Computed values

LAK ΔSCF on r²SCAN geometries predicts that a Ta atom (bonded to 1 O at 2.15 Å and 5 N at 2.23 to 2.82 Å; in the electrode's outer plane) in a stack of TaN(001)/amorphous Al$_{2}$O$_{3}$/TaN(001) (remark: atoms' shifts narrowly missed their lab check; one small model of the interface; the stack has a lower, rebuilt form) has a Fermi-referenced Ta 4f binding energy of the solid minus the vacuum-referenced value for TaF$_{5}$ gas of -11.71 eV and an E$_{B}$(Ta 4f) − mean E$_{B}$(Ta 4f, electrode interior) of -0.03 eV. r²SCAN ΔSCF gives a Ta atom (bonded to 2 O at 1.93 to 2.30 Å and 4 N at 2.13 to 2.31 Å; bonded to the added O; in the electrode's outer plane) at O on N's site (in the electrode's outer plane) in a stack of amorphous SiO2 between TaN(001) electrodes with 4.0 more O per nm² (remark: atoms' shifts narrowly missed their lab check; one small model of the interface) a Fermi-referenced Ta 4f binding energy of the solid minus the vacuum-referenced value for TaF$_{5}$ gas of -11.17 eV and a Ta 4f XPS chemical shift from the mean line of the electrode interior in the defect-free stack of 0.65 eV.